1. gallium(II) selenide (GaSe) in R-3m, lattice fixed to that of GaS: LDA calculated electronic band gap 0.74 eV; vs experiment: unstrained GaSe (phase not stated): band gap 2.0 eV
2. O6Pb3Sn in R-3: r2SCAN (remark: without LO-TO splitting) highest-frequency Γ mode without LO–TO splitting 667 cm-1
3. MoTa2V in P4/mmm: PET-MAD-S 1.6 (machine-learned potential) arithmetic mean of the Voigt and Reuss shear moduli 60.48 GPa, E_VRH 161.6 GPa, c11 249.3 GPa, c12 116.0 GPa, c13 127.7 GPa, c33 238.6 GPa
4. ordered Ta0.5Nb0.5Mo4 in Cmmm, +2% (001) biaxial strain: PBEsol mean biaxial stress (tension positive) 7.224 GPa
5. AlInMgSe4 in I-4: PET-OMat-S (machine-learned potential) (remark: without LO-TO splitting) highest-frequency Γ mode without LO–TO splitting 353 cm-1
6. β-beryllia, -0.5% [001] uniaxial strain: PET-MAD-S 1.6 (machine-learned potential) E_strain 0.256 meV per atom, tension-positive uniaxial stress -2.238 GPa
7. CuLaPtY in Amm2: r2SCAN intrinsic resistivity at 300 K 33.8 uOhm cm
8. iron monosilicide (FeSi) in Pm-3m, under 6 GPa pressure: LDA D(E) averaged from about 0.2 eV below to about 0.2 eV above EF 0.359 states/eV per atom, average vF 2.104 10⁵ m/s